DFT results

DFT (r2SCAN) gives a phosphorus dopant on a silicon site (site 8 of 8) in CGe₃Si₄ (Pmm2) (dopant: P, 6.25%) a length of lattice vector a of 3.697 Å, a unit cell dimension b of 3.808 Å, a unit-cell parameter c of 21.10 Å, an avg. dopant–NN distance (2 neighbors) of 2.090 Å and a relative variation of the volume per atom of 1.191 %. DFT (r2SCAN) predicts that a cadmium dopant on a zinc site (site 4 of 7) in S₄Se₃Zn₇ (Cm) (sublattice concentration 1/14) has a substitution energy of 0.46 eV. DFT (LDA) predicts that the (001) surface of Al₃Fe₄ (I4/mmm) (9.8 Å thick film) has a magnetic moment per atom of 1.27 μB per atom. N12-SX predicts that the (001) surface of ordered Sr₀.₈Ca₀.₂O (I4/m) (5.1 Å thick film) (remark: doubtful: it includes the strain energy of another functional's geometry) has a γ_surf of 0.53 J/m2.